DFT results

At the r²SCAN level, Sn on Ge's site next to interstitial F in diamond-cubic Ge (Fd-3m) (at the measured lattice, charge +1) (remark: such values missed their lab check; one k-point can split like atoms by about 0.3 eV) shows an initial-state Ge 2p core-level binding energy shift relative to the pristine crystal for an atom 2.6 Å from the defect center of 0.05 eV, an initial-state Ge 2p core-level binding energy shift relative to the pristine crystal for an atom 2.8 Å from the defect center of 0.76 eV, an initial-state Ge 2p core-level binding energy shift relative to the pristine crystal for an atom 2.9 Å from the defect center of 0.10 eV, an initial-state Ge 2p core-level binding energy shift relative to the pristine crystal for an atom 3.0 Å from the defect center of 0.12 eV, an initial-state Ge 2p core-level shift (CLS) in binding energy vs. pristine bulk, mean over 2 atoms 3.8 Å from the defect centre of 0.24 eV and an initial-state Ge 2p core-level shift (CLS) in binding energy vs. pristine bulk, mean over 2 atoms 3.9 Å from the defect centre of 0.16 eV.